| Compound | Space group | Case | Method | Remark | VBM depth below vacuum [eV] |
|---|---|---|---|---|---|
| K2MgCl4 | I4/mmm, no. 139 | (100) surface, t_film = 12.3 Å | DFT (PBEsol) | - | 6.21 |
| Al5P4As | R3m, no. 160 | (11-20) surface, t_film = 5.9 Å | DFT (LDA) | - | 5.59 |
| WMoSTe3 | Cm, no. 8 | two-dimensional (2D) nanosheet, 3-layer stack | r2SCAN+rVV10 | doubtful | 5.28 |
| alpha-cristobalite-like carbon dioxide | - | (001) surface, t_film = 9.9 Å | WC | - | 8.83 |